First-principles data

1. LaGeBi2 (space group P4/mmm, #123): r2SCAN+rVV10 formation enthalpy -0.50 eV/atom
2. HfSe (space group P63/mmc): hybrid DFT (HSE06) (remark: doubtful: it includes the strain energy of another functional's geometry) formation enthalpy -1.23 eV/atom
3. Sr2CN2Cl2 (space group P-3m1, #164): PET-MAD-S 1.6 (machine-learned potential) formation enthalpy -1.77 eV/atom
4. EuPd3B (space group Pm-3m): DFT (PBEsol) formation enthalpy -0.53 eV/atom
5. WTi2Ge3 (space group Amm2): DFT (r2SCAN) formation enthalpy -0.18 eV/atom
6. WMoCr2C2 (space group Pm): DFT (r2SCAN) formation enthalpy -0.01 eV/atom
7. MgLaPtIn3 (space group Pmma): DFT (PBEsol) formation enthalpy -0.63 eV/atom
8. Ca2YS3 (space group P-3m1): MACE-MPA-0 (machine-learned potential) formation enthalpy -2.10 eV/atom
9. MgCu2SiSSe3 (space group Cm): PET-MAD-S 1.6 (machine-learned potential) formation enthalpy -0.70 eV/atom
10. NbV4Co intermetallic (space group F-43m, #216): DFT (PBEsol) formation enthalpy 0.17 eV/atom
11. cesium scandium sulfide (CsScS2) (space group R-3m, #166): WC (remark: doubtful: it includes the strain energy of another functional's geometry) formation enthalpy -1.94 eV/atom
12. HfZrZn4 (space group Immm): DFT (PBEsol) formation enthalpy -0.28 eV/atom
13. HfSnSe2Te2 (space group Cm, #8): rVV10 formation enthalpy -0.58 eV/atom
14. Sc3Ni2Ag intermetallic (space group P4/mmm, #123): DFT (PBEsol) formation enthalpy -0.44 eV/atom
15. palladium silicide (Pd2Si3) (space group P-4c2, #116): SCAN+rVV10 (remark: doubtful: it includes the strain energy of another functional's geometry) formation enthalpy -0.16 eV/atom
16. Rb2Ge3Te5 (space group C2/m, #12): DFT (PBEsol) formation enthalpy -0.38 eV/atom
17. lead cadmium tin sulfide (Pb2CdSnS4) (space group R-3m, #166): DFT (PBEsol) formation enthalpy -0.53 eV/atom
18. LaZn2GeO (space group Cmcm, #63): DFT (r2SCAN) formation enthalpy -1.10 eV/atom
19. magnesium ruthenium nickel carbide (MgRuNi2C) (space group P4/mmm, #123): DFT (r2SCAN) formation enthalpy -0.13 eV/atom
20. calcium yttrium telluride (Ca2YTe3) (space group P-3m1, #164): hybrid DFT (HSE06) formation enthalpy -1.72 eV/atom
21. zirconium nickel germanide (ZrNi6Ge6) (space group P6/mmm, #191): DFT (r2SCAN) formation enthalpy -0.34 eV/atom
22. Co5Ir (space group P4/mmm): WC (remark: doubtful: it includes the strain energy of another functional's geometry) formation enthalpy 0.07 eV/atom
23. B3N2Sb (space group Fmm2, #42): SOGGA (remark: doubtful: it includes the strain energy of another functional's geometry) formation enthalpy -0.03 eV/atom
24. HfTiSe4 (space group C2): rVV10 formation enthalpy -1.17 eV/atom